crystal	symmetry	functional	result
AcWO4F	C2/m	DFT-r2SCAN	electron effective mass 1.60 electron masses
La2Mn3Sb3O14	C2/m	DFT-HSE06	calculated least direct gap 2.55 eV; calculated band gap with spin-orbit coupling 2.42 eV
CsTl2IF2	P2_1/m	r2SCAN+rVV10	electron density of states mass 2.4 m_e; effective density of conduction states at 300 K 9.2e+19 per cm³; distance to the next conduction band 0.00 eV; hole mass 1.6 m_e; hole density of states mass 1.9 m_e; effective density of valence states at 300 K 6.7e+19 per cm³
rubidium indium phosphide Rb3InP2	P-1	r2SCAN+rVV10	elastic constant (C44) 9.6 GPa; elastic constant (C55) 10.6 GPa; elastic constant (C66) 8.5 GPa; elastic constant (C14) -1.2 GPa; elastic constant (C15) 0.4 GPa; elastic constant (C16) -3.6 GPa